formula; symmetry; system; method; largest lasting moment of a d shell in the paramagnet [μB]; largest instantaneous moment of a d shell [μB]; mass enhancement of the quasiparticles
Ti2WPt3; P3m1; at 12 GPa; PBEsol+DMFT; 0.239; 1.645; 1.145
Co4Ga3Pb; P4/mmm; on the lattice of Co4Ga3Ge; PBEsol+DMFT; 0.257; 1.347; 1.494